First-principles data

formula & space group & method & result \\
\hline
B2 LuRh & - & r2SCAN meta-GGA & magnetic moment 0.0 μB/atom \\
Ca$_2$Zr$_3$O$_8$ & C2/m, No. 12 & HSE06 hybrid DFT & lattice thermal conductivity in its best direction at 300 K by the Boltzmann equation in HSE06 7.42 W/(m K) \\